Computed values

With HSE06, we obtain for thortveitite (scandium disilicate) (space group C2/m, monoclinic) a largest eigenvalue of the κ_l tensor at room temperature (HSE06 + BTE) of 11.53 W/m·K.
With r2SCAN+U, we obtain for MnSrO2I (space group Cmcm, orthorhombic) a calculated band-gap energy of 2.55 eV.
With r2SCAN, we obtain for Ga2Ta3Hf (space group Fmm2, orthorhombic) a hyperbolic window width ΔE of 0.00 eV, a chroma C* of 2, a lightness in CIE L*a*b* colour space of 76, an a* (redness/greenness) of 2, a CIE 1976 colour parameter b* of 0.0 and a minimum ħω_p over polarizations of 2.82 eV.
With Boltzmann equation in r2SCAN, we obtain for Sc2SiO5 (space group C2/c) (temperature: 300) a direction-averaged lattice contribution to the thermal conductivity at room temperature from Boltzmann transport theory at the r2SCAN level of 11.64 W/m·K, a r2SCAN phonon thermal conductivity κ_ph in the direction of poorest heat conduction at room temperature of 10.84 W/m·K, a highest-to-lowest directional ratio of lattice thermal conductivity κ_l at room temperature obtained by solving the BTE with r2SCAN force constants of 1.18, a mean relative spectral width of the phonon modes at room temperature from Boltzmann transport theory at the r²SCAN level of 1.05 % and a r2SCAN BTE coherent share of κ_lat at room temperature of 6.10 %. In experiments on Sc2SiO5 (monoclinic C2/c), the thermal conductivity is 7.5 W/(m K) (single crystal, 303 K, undoped).
Calculations on Al3Cu7Th2 (space group P2/m, monoclinic) with r2SCAN yield a mean atomic volume of 16.1 Å^3/atom.
Calculations on CuCdAlTe3 (space group Cc) with HSE06 yield a calculated band-gap energy of 1.73 eV.
Calculations on cubic sodium tetraselenophosphate with HSE06 yield a calculated band-gap energy of 2.01 eV.
With r2SCAN+rVV10, we obtain for the (130) β-molybdenum monoboride surface a surface energy of 3.14 J/m².